According to MACE-MPA-0 (machine-learned potential), Pb2ScBiO6 (P4/mmm) (remark: without LO-TO splitting) has a highest Γ-point phonon frequency of 625 cm^-1.